Computed values

With DFT-r2SCAN, we obtain for LaNi2RhGa4 in R-3m an interband imaginary permittivity ε″ at 3 eV of 10 and an interband imaginary permittivity ε″ at 5 eV of 9.0.
With DFT-r2SCAN, we obtain for Hf5Co3 in P63/mcm a DOS(E_F) (with SOC) of 0.77 per eV per atom and an E_coh (SOC) of 5.69 eV/atom.
Calculations on La8PdGe2 in C2/m with DFT-r2SCAN yield a 5d-projected electron count per La site in the occupied bands of 2.2, an occupied La 5d band center relative to the Fermi level of -1.32 eV, a 4f-projected electron count per La site in the occupied bands of 0.1, an occupied La 4f band center relative to the Fermi level of -1.08 eV, a 4d-projected electron count per Pd site in the occupied bands of 9.2 and an occupied Pd 4d band center relative to the Fermi level of -3.55 eV.
Calculations on Zr2Rh2Ga3 in C2/m with DFT-r2SCAN yield a width of the hyperbolic frequency range of 0.00 eV and a ⟨ε_2^inter⟩ (800–2500 nm) of 28.
Calculations on TiSb2 in I4/mcm with DFT-r2SCAN yield a reflectance trough wavelength of 510 nm and a reflectivity at the dip wavelength of 52 %.
Calculations on ThPa2Fe in Cmcm with DFT-r2SCAN yield a volume per atom of 23.1 A^3/atom.
With DFT-r2SCAN, we obtain for V2Ni3Rh3 in Pmmm a volume dependence of the magnetic moment, ∂ln m/∂ln V of 7.66 and a K of 234 GPa.
Calculations on AlBC in P-6m2 with DFT-r2SCAN yield a minimum B–C interatomic distance of 1.58 Å and a minimum Al–C interatomic distance of 2.20 Å.
Calculations on CaLa2Se4 in P2/m with r²SCAN+rVV10 shifted to the HSE06 gap yield a calculated E_onset − E_g of 0.63 eV, a direct-transition absorption onset at α = 10 × 10⁴ cm⁻¹ of 3.02 eV, a linear absorption coefficient (direct transitions, 589 nm) of 0.074 per μm and a theoretical maximum power conversion efficiency of a 0.5 μm thick solar cell from direct absorption of 10.0 %.
Calculations on CsTl2PaBr8 in P2/m with r²SCAN+rVV10 shifted to the HSE06 gap yield an index of refraction at 17° to the a-axis for a wavelength of 589 nm of 2.02, an index of refraction at 589 nm for light polarized 39° from the c-axis of 2.06 and a RI at 589 nm (along b) of 2.15.
Calculations on NiRh6Ir in C2/m with DFT-r2SCAN yield a g(E_F) of 1.16 per eV per atom.
With r²SCAN+U, we obtain for AgCoF4 in Cmmm a crystallographic density D_x of 4.86 g cm⁻³.